First-principles data

According to DFT-HSE06, Co on In's site in ZnInGaO4 in R3m (with the pure elements as reservoirs) (remark: a hybrid suits this metal reservoir poorly; not checked against measurements) has a formation energy for E_F in the middle of the band gap of 1.44 eV, an energetically most favorable charge state, Fermi level halfway between VBM and CBM of 0.00 e, an E_f(q = +1, E_F = E_VBM) of 0.80 eV, an E_f(q = 0, E_F = E_VBM) of 1.44 eV and an E_f(q = -1, E_F = E_VBM) of 3.49 eV.

At the rev-vdW-DF2 with HSE06 band edges level, Se on S's site in galena (PbS) in Fm-3m (with the pure elements as reservoirs) (remark: not checked against measurements) shows a formation energy for E_F in the middle of the band gap of 0.13 eV and an energetically most favorable charge state, Fermi level halfway between VBM and CBM of 0.00 e.

According to DFT-HSE06, a ruthenium-for-indium substitution in InAl3P4 in P-43m, no. 215 (ordered alloy, chemical potentials referenced to the elemental phases) (remark: a hybrid suits this metal reservoir poorly; not checked against measurements) has a formation energy for E_F in the middle of the band gap of 1.68 eV, an energetically most favorable charge state, Fermi level halfway between VBM and CBM of 0.00 e, an E_f(q = +1, E_F = E_VBM) of 0.61 eV, an E_f(q = 0, E_F = E_VBM) of 1.68 eV, an E_f(q = -1, E_F = E_VBM) of 3.38 eV and an E_f(q = -2, E_F = E_VBM) of 5.56 eV.

According to r²SCAN with HSE06 band edges + a polaron self-interaction correction, a copper-for-indium substitution in InAlP2 in P-4m2, no. 115 (each chemical potential set to the energy per atom of the pure element) (remark: not checked against measurements) has a formation energy for E_F in the middle of the band gap of 1.63 eV and an energetically most favorable charge state, Fermi level halfway between VBM and CBM of -1 e.

At the rev-vdW-DF2 with HSE06 band edges level, a tungsten-for-aluminum substitution in GaAl3P4 in P-43m, no. 215 (ordered alloy, chemical potentials referenced to the elemental phases) (remark: not checked against measurements) shows a formation energy for E_F in the middle of the band gap of 3.68 eV and an energetically most favorable charge state, Fermi level halfway between VBM and CBM of 1 e.

According to rev-vdW-DF2 with HSE06 band edges, a potassium-for-aluminum substitution in GaAlSb2 in P-4m2, no. 115 (ordered alloy, chemical potentials referenced to the elemental phases) (remark: not converged with the cell's size; not checked against measurements) has a formation energy for E_F in the middle of the band gap of 2.27 eV and an energetically most favorable charge state, Fermi level halfway between VBM and CBM of -2 e.

At the DFT-HSE06 level, an iridium-for-molybdenum substitution in rhombohedral MoS2 (each chemical potential set to the energy per atom of the pure element) (remark: a hybrid suits this metal reservoir poorly; not checked against measurements) shows a formation energy for E_F in the middle of the band gap of 4.13 eV, an energetically most favorable charge state, Fermi level halfway between VBM and CBM of 0.00 e, an E_f(q = +1, E_F = E_VBM) of 3.73 eV, an E_f(q = 0, E_F = E_VBM) of 4.13 eV, an E_f(q = -1, E_F = E_VBM) of 4.95 eV and an E_f(q = -2, E_F = E_VBM) of 6.20 eV.

According to DFT-HSE06, cobalt in an interstitial position in InAl3As4 in P-43m, no. 215 (ordered alloy, chemical potentials referenced to the elemental phases) (remark: a lower state may be missing; a hybrid suits this metal reservoir poorly; not checked against measurements) has a formation energy for E_F in the middle of the band gap of 0.98 eV, an energetically most favorable charge state, Fermi level halfway between VBM and CBM of 1 e, an E_f(q = +2, E_F = E_VBM) of -0.23 eV, an E_f(q = +1, E_F = E_VBM) of -0.09 eV and an E_f(q = 0, E_F = E_VBM) of 1.93 eV.

According to rev-vdW-DF2 with HSE06 band edges, iron in an interstitial position in In4AsP3 in P-43m, no. 215 (ordered alloy, chemical potentials referenced to the elemental phases) (remark: a lower state may be missing; not checked against measurements) has a formation energy for E_F in the middle of the band gap of 2.05 eV and an energetically most favorable charge state, Fermi level halfway between VBM and CBM of 1 e.

According to rev-vdW-DF2 with HSE06 band edges, a lead-for-niobium substitution in ferroelectric LiNbO3 (each chemical potential set to the energy per atom of the pure element) (remark: not checked against measurements) has a formation energy for E_F in the middle of the band gap of 7.70 eV and an energetically most favorable charge state, Fermi level halfway between VBM and CBM of -1 e.

According to rev-vdW-DF2 with HSE06 band edges, a rhodium-for-tellurium substitution in alpha-TeO2 in P4_12_12, no. 92 (each chemical potential set to the energy per atom of the pure element) (remark: not checked against measurements) has a formation energy for E_F in the middle of the band gap of 2.42 eV and an energetically most favorable charge state, Fermi level halfway between VBM and CBM of -1 e.

According to DFT-HSE06, a zinc-for-bismuth substitution in BiSbTe3 in P2/m, no. 10 (ordered alloy, chemical potentials referenced to the elemental phases) (remark: an unsure finite-size correction; not checked against measurements) has a formation energy for E_F in the middle of the band gap of -0.25 eV, an energetically most favorable charge state, Fermi level halfway between VBM and CBM of -1 e and an E_f(q = -1, E_F = E_VBM) of 0.07 eV.

According to r²SCAN with HSE06 band edges, carbon in an interstitial position in rhombohedral LaAlO3 in R-3c, no. 167 (each chemical potential set to the energy per atom of the pure element) (remark: a lower state may be missing; not checked against measurements) has a formation energy for E_F in the middle of the band gap of 6.85 eV and an energetically most favorable charge state, Fermi level halfway between VBM and CBM of 2 e.

At the r²SCAN with HSE06 band edges level, silicon in an interstitial position in MgZn3Se4 in P-43m, no. 215 (ordered alloy, chemical potentials referenced to the elemental phases) (remark: a lower state may be missing; not checked against measurements) shows a formation energy for E_F in the middle of the band gap of 3.50 eV and an energetically most favorable charge state, Fermi level halfway between VBM and CBM of 2 e.

According to rev-vdW-DF2 with HSE06 band edges, a scandium-for-molybdenum substitution in 2H-MoSe2 in P6_3/mmc, no. 194 (each chemical potential set to the energy per atom of the pure element) (remark: not checked against measurements) has a formation energy for E_F in the middle of the band gap of -0.41 eV and an energetically most favorable charge state, Fermi level halfway between VBM and CBM of -2 e.

At the DFT-HSE06 level, K on Ge's site in rutile GeO2 in P42/mnm (with the pure elements as reservoirs) (remark: not checked against measurements) shows a formation energy for E_F in the middle of the band gap of 10.11 eV, an energetically most favorable charge state, Fermi level halfway between VBM and CBM of -3 e, an E_f(q = +2, E_F = E_VBM) of 9.78 eV, an E_f(q = -1, E_F = E_VBM) of 12.48 eV, an E_f(q = -2, E_F = E_VBM) of 14.01 eV and an E_f(q = -3, E_F = E_VBM) of 15.78 eV.

According to DFT-HSE06, platinum in an interstitial position in tetragonal BaTiO3 (each chemical potential set to the energy per atom of the pure element) (remark: the perfect host is probably unstable at 0 K; a lower state may be missing; a hybrid suits this metal reservoir poorly; not checked against measurements) has a formation energy for E_F in the middle of the band gap of 3.00 eV, an energetically most favorable charge state, Fermi level halfway between VBM and CBM of 2 e, an E_f(q = +4, E_F = E_VBM) of -0.96 eV, an E_f(q = +3, E_F = E_VBM) of -0.85 eV and an E_f(q = +2, E_F = E_VBM) of -0.35 eV.

At the r²SCAN with HSE06 band edges level, chromium in an interstitial position in zinc-blende ZnS in F-43m, no. 216 (each chemical potential set to the energy per atom of the pure element) (remark: a lower state may be missing; not checked against measurements) shows a formation energy for E_F in the middle of the band gap of 1.96 eV and an energetically most favorable charge state, Fermi level halfway between VBM and CBM of 1 e.

According to DFT-HSE06, Pt on Ga's site in Ga3AlP4 in P-43m (an ordered alloy, with the pure elements as reservoirs) (remark: a hybrid suits this metal reservoir poorly; not checked against measurements) has a formation energy for E_F in the middle of the band gap of 1.90 eV, an energetically most favorable charge state, Fermi level halfway between VBM and CBM of -1 e, an E_f(q = +1, E_F = E_VBM) of 1.37 eV, an E_f(q = 0, E_F = E_VBM) of 1.90 eV, an E_f(q = -1, E_F = E_VBM) of 3.04 eV and an E_f(q = -2, E_F = E_VBM) of 4.54 eV.

At the rev-vdW-DF2 with HSE06 band edges level, potassium in an interstitial position in B-Nb2O5 in C2/c, no. 15 (each chemical potential set to the energy per atom of the pure element) (remark: a lower state may be missing; not checked against measurements) shows a formation energy for E_F in the middle of the band gap of -0.36 eV and an energetically most favorable charge state, Fermi level halfway between VBM and CBM of 1 e.

At the r²SCAN with HSE06 band edges level, Br on O's site in rhombohedral YOF in R-3m (with the pure elements as reservoirs) (remark: not converged with the cell's size; not checked against measurements) shows a formation energy for E_F in the middle of the band gap of 5.34 eV and an energetically most favorable charge state, Fermi level halfway between VBM and CBM of 1 e.

At the DFT-HSE06 level, a niobium-for-scandium substitution in bixbyite Sc2O3 (Wyckoff site 8a, coordination number 6 with O ligands, mean distance 2.12 Å, each chemical potential equal to the energy per atom of the pure element) (remark: a hybrid suits this metal reservoir poorly; not checked against measurements) shows a formation energy for E_F in the middle of the band gap of 1.86 eV, an energetically most favorable charge state, Fermi level halfway between VBM and CBM of 2 e, an E_f(q = +2, E_F = E_VBM) of -3.85 eV, an E_f(q = +1, E_F = E_VBM) of -0.28 eV, an E_f(q = 0, E_F = E_VBM) of 4.18 eV and an E_f(q = -1, E_F = E_VBM) of 9.21 eV.

At the DFT-HSE06 level, silver in an interstitial position in monoclinic As2Te3 (each chemical potential set to the energy per atom of the pure element) (remark: a lower state may be missing; not checked against measurements) shows a formation energy for E_F in the middle of the band gap of 0.39 eV, an energetically most favorable charge state, Fermi level halfway between VBM and CBM of 1 e and an E_f(q = +1, E_F = E_VBM) of 0.02 eV.

According to r²SCAN+rVV10 with HSE06 band edges, a palladium-for-zinc substitution in zinc-blende ZnTe (each chemical potential set to the energy per atom of the pure element) (remark: not checked against measurements) has a formation energy for E_F in the middle of the band gap of 1.52 eV and an energetically most favorable charge state, Fermi level halfway between VBM and CBM of -1 e.

At the r²SCAN+rVV10 with HSE06 band edges level, Nb on Sb's site in stibnite Sb2S3 in Pnma (on the 4c site with 5 S neighbours at a mean 2.70 Å, with the pure elements as reservoirs) (remark: not checked against measurements) shows a formation energy for E_F in the middle of the band gap of -1.61 eV and an energetically most favorable charge state, Fermi level halfway between VBM and CBM of 2 e.

At the r²SCAN+rVV10 with HSE06 band edges level, K on Mo's site in 2H-MoTe2 in P63/mmc (with the pure elements as reservoirs) (remark: not checked against measurements) shows a formation energy for E_F in the middle of the band gap of 3.83 eV and an energetically most favorable charge state, Fermi level halfway between VBM and CBM of -1 e.

At the r²SCAN with HSE06 band edges level, a calcium-for-aluminum substitution in Ga7AlAs8 in F-43m, no. 216 (ordered alloy, chemical potentials referenced to the elemental phases) (remark: not checked against measurements) shows a formation energy for E_F in the middle of the band gap of 0.74 eV and an energetically most favorable charge state, Fermi level halfway between VBM and CBM of -1 e.

According to rev-vdW-DF2 with HSE06 band edges, an iridium-for-aluminum substitution in zinc-blende AlSb (each chemical potential set to the energy per atom of the pure element) (remark: not checked against measurements) has a formation energy for E_F in the middle of the band gap of 2.47 eV and an energetically most favorable charge state, Fermi level halfway between VBM and CBM of 0.00 e.

At the rev-vdW-DF2 with HSE06 band edges level, As on O's site in cubic SrTiO3 in Pm-3m (with the pure elements as reservoirs) (remark: not checked against measurements) shows a formation energy for E_F in the middle of the band gap of 5.30 eV and an energetically most favorable charge state, Fermi level halfway between VBM and CBM of 5 e.

According to DFT-HSE06, a selenium-for-antimony substitution in Al2SbAs in P-4m2, no. 115 (ordered alloy, chemical potentials referenced to the elemental phases) (remark: not checked against measurements) has a formation energy for E_F in the middle of the band gap of -0.99 eV, an energetically most favorable charge state, Fermi level halfway between VBM and CBM of 1 e and an E_f(q = +1, E_F = E_VBM) of -1.66 eV.

At the DFT-HSE06 level, gold in an interstitial position in cubic BAs (each chemical potential set to the energy per atom of the pure element) (remark: a lower state may be missing; not checked against measurements) shows a formation energy for E_F in the middle of the band gap of 7.38 eV, an energetically most favorable charge state, Fermi level halfway between VBM and CBM of 1 e, an E_f(q = +1, E_F = E_VBM) of 6.47 eV and an E_f(q = 0, E_F = E_VBM) of 7.85 eV.

According to DFT-HSE06, C on Sr's site in Aurivillius-phase SrBi2Ta2O9 in Cmc21 (with the pure elements as reservoirs) (remark: not checked against measurements) has a formation energy for E_F in the middle of the band gap of 5.64 eV, an energetically most favorable charge state, Fermi level halfway between VBM and CBM of 2 e, an E_f(q = +2, E_F = E_VBM) of 1.89 eV and an E_f(q = 0, E_F = E_VBM) of 8.85 eV.